Computed values

GGA-PBEsol predicts that F on a 3-fold site in a 2 nm HfO2 film over a 1 nm SiO2 interfacial layer with a +0.4 V dipole layer has an equivalent oxide thickness of 1.45 nm.